Computed values

Task: estimate the DD-r2SCANH with spin-orbit coupling result for Zn4Te3S [P-43m].
Answer: calculated bandgap 2.05 eV